Simulation summary

At the SevenNet-l3i5 (machine-learned potential) level, hexagonal PtPdSi [P6̄2m, no. 189] ((0001) plane strained biaxially by -1.5%, remaining dimensions unchanged) shows a lowest zone-center optical phonon frequency (negative if imaginary) of 38.62 cm^-1.